DFT results

formula	space group	theory	remark	formation energy per atom [eV/atom]
lithium manganese arsenate	Pnma	r2SCAN	not the ground state	-1.9